HSE gives a V_O filled by one H in amorphous In-Zn-O, In:Zn = 1:5 (E<sub>F</sub> − E<sub>CBM</sub> = 0, vs. ½O<sub>2</sub> and ½H<sub>2</sub>) (remark: a learned potential made the glass; not checked against measurements; some of its traps are shallow in r2SCAN, and may ionise in a larger cell) a standard deviation over sites of the formation energy (charge -1) of 0.57 eV.

optB88-vdW//rev-vdW-DF2 predicts that the reaction NbCp(CO)4(g) + 11/3 SiH2I2(g) → NbSi2(s) + 5/3 SiI4(g) + 5/3 CH3CCH(g) + 4 CO(g) + 5/2 H2(g) + 2/3 HI(g) (remark: this method missed its lab check, putting depositions too far uphill) has an electronic reaction energy of 4.84 eV, a reaction free energy with each gas at 1 bar (200 °C) of 0.90 eV, a reaction free energy with each gas at 1 bar (300 °C) of 0.15 eV and a reaction free energy with each gas at 1 bar (400 °C) of -0.60 eV.

transition-state theory on optB88-vdW//r²SCAN+rVV10 gives tetrakis(dimethylamido)hafnium adsorbed on bare a-HfO<sub>2</sub> (surface cell area 1.19 nm², p = 10 Pa) (remark: not checked against measurements; one patch of a glass that a learned potential made; the adsorbed molecule has a nearly broken bond) a log10 of the equilibrium fractional coverage by the intact molecule, ignoring reactions (250 °C) of 0.0.

LAK predicts that La on Hf's site in a stack of amorphous HfO<sub>2</sub> between Ti<sub>3</sub>AlC(001) electrodes (7-fold O-coordinated site in a-HfO<sub>2</sub>, 9.3 Å from the electrode's outermost plane at interface 1, 7.2×10¹³ cm⁻²) (remark: one site in one model) has a charge state at the electrode's Fermi level of -1 e, a number of Bader electrons that the electrode gains from the defect of -0.09 and a Bader charge of the La atom of 2.15 e.

rev-vdW-DF2 predicts that the dissociation of adsorbed N<sub>2</sub>H<sub>4</sub> into 2 adsorbed NH<sub>2</sub> on Mo(110) with 12.5 preadsorbed NH per nm² (surface cell area 1.12 nm²) (remark: the barrier may be too high, as the path starts above the reactants' lowest state) has a N-N distance in the transition state (breaking bond) of 1.90 Å, a magnitude of the transition state's imaginary frequency (rigid slab) of 463 cm-1, a net Bader charge on the adsorbate in the transition state of -0.32 e and a zero-point correction to the forward barrier of -0.12 eV.

HSE06 on r²SCAN+rVV10 geometries predicts that antipolar orthorhombic Pbca ZrO<sub>2</sub> with a bismuth cation fraction of 12.5% and a compensating oxygen-vacancy concentration of 3.12% of O sites (0 GPa, Zr<sub>28</sub>Bi<sub>4</sub>O<sub>62</sub> quasirandom supercell, single configuration) (remark: not checked against measurements) has a calculated band gap (counting any defect levels) of 3.6 eV.

ωB97X-D3(BJ) gives the gas-phase silylation Ti(N(CH3)2)2Cl2 + SiH4 → Ti(N(CH3)2)2(SiH3)Cl + HCl an activation entropy at 298 K and 1 bar (from separated reactants, singlet path) of -155.7 J/(mol K) and a zero-point contribution to the activation enthalpy (from separated reactants, singlet path) of -0.6 kJ/mol.

RPBE on r²SCAN geometries gives interstitial oxygen atom at an I₂-type stacking fault on (0001) in Ru [P6<sub>3</sub>/mmc] (remark: not checked against measurements) a segregation energy (on the lowest site in the fault, negative if bound) of -1.038 eV.

r²SCAN on r²SCAN+rVV10 geometries predicts that the reaction Si-O + H2O → Si-OH + H-O of one molecule with one Si-O bond in borophosphosilicate glass with three B and two P to 14 Si (modelled as Si28B6P4O75) (at one 1.65 Å bond picked for a low product, with the attacked Si bonded to 4 O, and the leaving O to 1 P and 1 Si at an angle of 137° to the bond) (remark: barely checked against measurements; the glass is a bond-switching model; probably about 0.2 eV too low, to judge by coupled cluster on molecules) has a transition-state energy (relative to the free gas and the empty glass) of 0.84 eV and an activation barrier (from the molecule's lowest state beside the bond) of 0.70 eV.

scalar-relativistic CCSD(T) gives an isolated B⁰–Ir⁰ atom pair (different orbitals for different spins, lowest state found) (remark: unlike r2SCAN's) a net number of unpaired spins (1.5 Å apart) of 0.00.

HSE06 on r²SCAN geometries predicts that an O atom (bonded to 2 In, 1 Ga and 1 Zn; 2.78 Å from the defect) at an O vacancy holding one H (charge +1; as H on metal; the missing O was bonded to 2 In, 1 Ga and 1 Zn; nearest metals In at 2.1 Å, Ga at 2.1 Å, In at 2.2 Å, Zn at 2.4 Å and Zn at 3.4 Å) in a-InGaZnO (In:Ga:Zn = 4:1:1) (remark: such values missed their lab check; a learned potential made the glass; the sign means little, as η is near 1) has a quadrupole coupling C_Q of ¹⁷O of -2.56 MHz.

HSE predicts that isolated silicon adatom on an unsupported 2H-MoSe<sub>2</sub> monolayer has a highest stable charge of 2 e and a lowest stable charge of 0.00 e.